compound, symmetry, system, method, remark, isotropic hyperfine constant a(²⁹Si) [MHz], ²⁹Si dipolar hyperfine coupling T (A∥ = a_iso + 2T) [MHz]
beta-N4Si3, -, "Ti_i center, charge +2, spin 1, about S6 symmetry, nucleus: Si with 4 N at 1.72 to 1.78 Å, 3.47 Å from the atom with the most spin, mean of 6 alike", r²SCAN on HSE06 geometries, the isotropic part lacks core polarization, -5.52, -0.47
diamond cubic Si, "Fd-3m, cubic", "N_i-Sb_Si complex, charge +1, spin 1/2, about Cs symmetry, nucleus: Si with 4 Si at 2.34 to 2.36 Å, 5.7 Å from the atom with the most spin, mean of 2 alike", r²SCAN on HSE06 geometries, sensitive to the k-mesh; the isotropic part lacks core polarization, -11.7, -1.19
4H-SiC, P63mc, "B on Si's site next to interstitial H, 4H polytype, charge -1, spin 1/2, on the hexagonal site of Si, about C3v symmetry, nucleus: Si with 4 C at 1.87 to 1.91 Å, 2.55 Å from the atom with the most spin, mean of 3 alike", PBEsol on HSE06 geometries, the isotropic part lacks core polarization, -27.1, -1.76
alpha-quartz SiO2, P3221, "B on Si's site next to interstitial F, charge -1, spin 1/2, about C1 symmetry, nucleus: Si with 1 F at 1.64 Å and 4 O at 1.64 to 1.85 Å, 1.66 Å from the atom with the most spin", HSE06, the isotropic part lacks core polarization, 57.3, -2.21